HSE06 gives La$_3$Ni$_2$O$_8$Sr (space group Amm2) a calculated direct band gap of 1.57 eV.
r2SCAN+rVV10 gives ScTe$_6$Y$_3$ (space group R$\bar{3}$) a calculated direct band gap of 1.63 eV and a calculated E$_g$^SOC of 1.39 eV.
HSE06 predicts that Rb2KCeCl8 (space group #2) has a calculated direct band gap of 2.38 eV.
HSE06 predicts that CuGeIn$_2$O$_6$ (space group P1) has a calculated direct band gap of 3.10 eV.
HSE06 gives Er$_7$FeI$_{12}$ (space group R$\bar{3}$) (remark: 4f levels left out) a calculated direct band gap of 0.58 eV.
HSE06 gives Ag$_6$CuF$_{12}$ (space group R$\bar{3}$) a calculated direct band gap of 0.17 eV.
HSE06 gives Ca$_2$Cl$_9$Rb$_3$Sr (space group P$\bar{3}$m1) a calculated direct band gap of 6.36 eV and a calculated E$_g$^SOC of 6.22 eV.
HSE06 gives FeNiSb$_2$Zr$_2$ (space group I$\bar{4}$2d) a calculated direct band gap of 1.54 eV, a calculated E$_g$^SOC of 0.91 eV and a calculated direct band gap with SOC of 1.53 eV.
HSE06 gives CoCu$_2$O$_7$Sr$_2$Y (space group Ima2) a calculated direct band gap of 2.94 eV.
r2SCAN gives BBi$_3$S$_6$ (space group Cmc2$_1$) a calculated direct band gap of 1.62 eV and a calculated E$_g$^SOC of 1.15 eV.
HSE06 gives La3PuO8 (space group Cmcm) a calculated direct band gap of 3.03 eV.
HSE06 gives K$_2$OSe$_3$U (space group Immm) a calculated direct band gap of 1.21 eV, a calculated E$_g$^SOC of 0.87 eV and a calculated direct band gap with SOC of 0.87 eV.
HSE06 gives OZn (space group P3m1) a calculated direct band gap of 2.48 eV and a calculated E$_g$^SOC of 2.45 eV. As measured, OZn (P63mc) has a band gap of 3.3 eV (298 K). As measured, OZn (wurtzite, P63mc) has a band gap of 3.37 eV.
HSE06 predicts that Na3Ce2CdS6 (space group C2/m) has a calculated direct band gap of 0.33 eV.
HSE06 gives AlCr$_2$O$_6$V (space group R3) a calculated direct band gap of 3.14 eV.
HSE06 gives F$_8$HgSr$_2$ (space group Immm) a calculated direct band gap of 0.88 eV, a calculated E$_g$^SOC of 0.95 eV and a calculated direct band gap with SOC of 1.00 eV.